{"compound": "KN3H", "space_group": "P1", "method": "HSE06, of the electrons alone, at long wavelengths", "refractive index": 1.456, "Δn": 0.288}
{"compound": "GeSbTe", "space_group": "P3m1", "system": "temperature: 300, bands: hse06, carriers: electrons, doping: 19", "method": "strained cells' levels (r2SCAN, without spin-orbit coupling)", "CBM deformation potential E_def [eV]": 3.6}
{"compound": "Li₂Ca₆Sc₄O₁₁", "space_group": "No. 164", "method": "r2SCAN", "formation energy [eV per atom]": -3.01}
{"compound": "Na₄Cl", "space_group": "No. 166", "system": "(01-12) facet", "method": "r2SCAN", "surface energy σ [J m-2]": 0.22}